| compound | system | method | remark | atoms-in-molecules (AIM) charge on C in the ground state [e] |
|---|---|---|---|---|
| α-cristobalite SiO2(101) with 4.9 single silanols per nm² | C atom (in C5H14OSbSiTe; bonded to 2 H, O and C) of the adsorbed product of the step O-Sb(OEt)2* + Te(SiMe3)2 → O-Sb(OEt)(Te(SiMe3))* + SiMe3(OEt) (earlier: Sb(OEt)3 binds at O-H and loses OEt as EtOH), coverage 0.61 per nm² | r2SCAN on r2SCAN+rVV10 geometries | the product may have lower forms | 0.47 |